Computed values

GaBN2 (P-6m2) (under 1 GPa) was studied in rev-vdW-DF2, where its average volume per atom equals 12.3 Å³ per atom.

Ni6TaSi (P4/mmm) (with the lattice vectors of TaNi6Ga) was studied in LAK, where its near-Fermi-level density of states (DOS, window half-width ≈ 0.2 eV) equals 0.494 states/eV per atom.

ZrMo3S8 (Imm2) was studied in r2SCAN+D3(BJ), where its longest S–X distance (X = first-shell neighbor) equals 2.572 Å.

Within r2SCAN+D3(BJ), Sn3TaSSe7 (P3m1) (+0.5% biaxial strain parallel to (0001)) is found to have an a-axis length of 3.743 Å, a cell length c of 24.68 Å, a ρ of 6.222 g/cm3, an average nearest-neighbor distance ⟨dNN⟩ of 2.662 Å, a min. Se–1NN distance of 2.640 Å and a longest Se–X distance (X = first-shell neighbor) of 2.690 Å.

Sn3TiS4Se4 (Pm) (under uniaxial strain of +1.5% in the [010] direction) was studied in r2SCAN+rVV10, where its average volume per atom equals 24.3 Å³ per atom.

Ta2SrPb3O9 (P-3m1) was studied in DFT-r2SCAN, where its average volume per atom equals 15.8 Å³ per atom.

Within DFT-r2SCAN, Pd5Rh (Cmmm) is found to have an average volume per atom of 14.7 Å³ per atom.

TiMnIrNi (P42/mmc) was studied in r2SCAN+rVV10, where its near-Fermi-level density of states (DOS, window half-width ≈ 0.2 eV) equals 0.482 states/eV per atom, its electron spin polarization in an energy window around EF equals -77.40 % and its largest atomic spin magnetic moment equals 3.689 μB.

AlGaBAs3 (Cm) was studied in SevenNet-0 (machine-learned potential), where its average volume per atom equals 19.9 Å³ per atom.

Ti2VRuN4 (P-6m2) (on the lattice of Ti2ZrRuN4) was studied in DFT-HSE06, where its calculated bandgap energy equals 0.00 eV.

RbAsF4 (C2) was studied in DFT-PBEsol, where its a-axis length equals 8.003 Å, its b lattice parameter equals 4.722 Å, its cell length c equals 6.479 Å, its ρ equals 3.455 g/cm3, its average nearest-neighbor distance ⟨dNN⟩ equals 2.013 Å and its conventional-cell β equals 111.9 deg.

Within DFT-PBEsol, Pd5Ni2Sb (I4/mmm) is found to have a bulk modulus B0 of 191 GPa.

Within DFT-PBEsol, BiCdBaH (P4/nmm) (with the lattice vectors of BaCdBiF) is found to have a second-order elastic constant C44 of 12.58 GPa, a polycrystalline Poisson's ratio ν (Hill average) of 0.285, an aggregate compressional wave velocity VP of 2.620 km/s, a polycrystalline shear wave velocity of 1.437 km/s and a Debye temperature ΘD from the average sound velocity of 161.0 K.

GaAl3In6P10 (Pm) (-4.5% equibiaxial strain in (100), other strain components zero) was studied in r2SCANh, where its calculated bandgap energy equals 1.71 eV.

KLaI4 (P4/mmm) was studied in PET-MAD-S 1.6 (machine-learned potential), where its second-order elastic constant C44 equals 4.41 GPa, its polycrystalline Poisson's ratio ν (Hill average) equals 0.308, its aggregate compressional wave velocity VP equals 2.636 km/s, its polycrystalline shear wave velocity equals 1.389 km/s and its Debye temperature ΘD from the average sound velocity equals 131.8 K.

Ba2SnI6 (R-3m) (on the lattice of Sr2SnI6) was studied in r2SCAN+rVV10 (remark: doubtful), where its hole conductivity effective mass (directional harmonic mean) equals 1.647 m_0.

ZnRu4Cr3 (R-3m) was studied in DFT-PBEsol, where its ρ equals 10.19 g/cm3, its average nearest-neighbor distance ⟨dNN⟩ equals 2.514 Å, its a-axis length equals 4.162 Å, its cell length c equals 20.39 Å and its average Cr-site bond length (first coordination sphere) equals 2.675 Å.

Within r2SCANh, Ca2CdPBi (Cmc21) (under uniaxial strain of -2.25% in the [100] direction) is found to have a calculated minimum direct band gap of 0.842 eV.

Within DFT (LDA), MoTiCN (R3m) is found to have an enthalpy of formation of -0.98 eV atom⁻¹.

Within DFT-r2SCAN, WAs (I41md) (on the lattice of WP) is found to have an average nearest-neighbor distance ⟨dNN⟩ of 2.457 Å and an As-site bond length averaged over the 6 nearest neighbours of 2.460 Å.

Within r2SCAN-L, CrF3 (Pm-3m) is found to have a net spin moment of 0.75 μB/atom.

molybdenum hemicarbide (Pbcn) (+1% biaxial strain parallel to (100)) was studied in HISS, where its average volume per atom equals 12.2 Å³ per atom.

Ni3RuSrO8 (R-3m) was studied in DFT-r2SCAN, where its average volume per atom equals 13.1 Å³ per atom.

Within rev-vdW-DF2, LuHgSn2 (P4/nmm) (on the lattice of LuGaSn2) (remark: doubtful) is found to have a near-Fermi-level density of states (DOS, window half-width ≈ 0.2 eV) of 0.405 states/eV per atom.

Within DFT-r2SCAN, Sc3Zn2In (P4/mmm) is found to have an enthalpy of formation of -0.47 eV atom⁻¹.

Mo5Nb2 (I4/mmm) was studied in DFT-r2SCAN, where its average volume per atom equals 16.2 Å³ per atom.

Within DFT-r2SCAN, InLuCs2I6 (I4/mmm) is found to have an a-axis length of 8.876 Å, a cell length c of 12.57 Å, a ρ of 4.416 g/cm3 and an average nearest-neighbor distance ⟨dNN⟩ of 3.298 Å.

In the lab, Mg0.5Zn0.5O (alloy) shows a band gap of 4.5 eV (film, metastable solid solution). Within GLLB-SC, ZnMgO2 (C2/m) is found to have a calculated bandgap energy of 4.07 eV.

In2B2PAs3 (Cm) (+0.75% biaxial strain parallel to (010)) was studied in DFT-PBEsol, where its strain energy equals 1.191 meV atom⁻¹ and its half-trace of the in-plane stress tensor (compression negative) equals 1.359 GPa.

Within DFT-r2SCAN, B6P5As (Cm) (+1.12% [001]/[010] shear strain) is found to have a conduction-band effective mass of 0.30 m_0.

Mo (Im-3m) (+2.4% uniaxial strain along [001], other dimensions held) was studied in PET-MAD-S 1.6 (machine-learned potential), where its strain energy equals 8.374 meV atom⁻¹ and its uniaxial stress (+ tensile, − compressive) equals 7.089 GPa.

Within PBEsol+DMFT, TiCo (Pm-3m) (-1% biaxial strain in the (110) plane) is found to have a largest local d moment surviving at long times in the paramagnet of 0.408 μB, a max. d-shell μ_inst of 1.624 μB and a quasiparticle mass enhancement of 1.566.